{"formula": "Ga3Al5Sb8", "sg": "P-4", "xc": "r2SCAN+rVV10", "elastic shear modulus [GPa]": 33, "Young's modulus of elasticity [GPa]": 83}
{"formula": "HfV₂₆C₂₇", "sg": "Fm-3m, no. 225", "xc": "DFT (PBEsol)", "elastic shear modulus [GPa]": 222, "Young's modulus of elasticity [GPa]": 541}
{"formula": "Y₇V₈O₂₄", "sg": "P1, no. 1", "xc": "DFT (r2SCAN)", "elastic shear modulus [GPa]": 92, "Young's modulus of elasticity [GPa]": 239}
{"formula": "BaCuAu", "sg": "P6₃/mmc, no. 194", "xc": "r2SCAN+rVV10", "elastic shear modulus [GPa]": 22, "Young's modulus of elasticity [GPa]": 57}
{"formula": "Y₃InS", "sg": "Pnma, no. 62", "xc": "r2SCAN+rVV10", "elastic shear modulus [GPa]": 41, "Young's modulus of elasticity [GPa]": 102}
{"formula": "Li₂AgI₃", "sg": "Cmc2₁, no. 36", "xc": "r2SCAN+rVV10", "elastic shear modulus [GPa]": 5, "Young's modulus of elasticity [GPa]": 14}
{"formula": "Sc₂CoGe₆", "sg": "Cmce, no. 64", "xc": "DFT (r2SCAN)", "elastic shear modulus [GPa]": 62, "Young's modulus of elasticity [GPa]": 156}
{"formula": "Co5Pt4", "sg": "Cmcm", "xc": "DFT (r2SCAN)", "elastic shear modulus [GPa]": 79, "Young's modulus of elasticity [GPa]": 214}
{"formula": "Sc4O3N2", "sg": "Cmcm", "xc": "DFT (r2SCAN)", "elastic shear modulus [GPa]": 84, "Young's modulus of elasticity [GPa]": 220}
{"formula": "BiAu₃O₆", "sg": "R3m, no. 160", "xc": "DFT (r2SCAN)", "elastic shear modulus [GPa]": 13, "Young's modulus of elasticity [GPa]": 35}
{"formula": "Ag₃Ta₄S₈", "sg": "P6₃mc, no. 186", "xc": "DFT (r2SCAN)", "elastic shear modulus [GPa]": 37, "Young's modulus of elasticity [GPa]": 98}
{"formula": "YAl₃C₃", "sg": "Pnma, no. 62", "xc": "r2SCAN+rVV10", "elastic shear modulus [GPa]": 145, "Young's modulus of elasticity [GPa]": 339}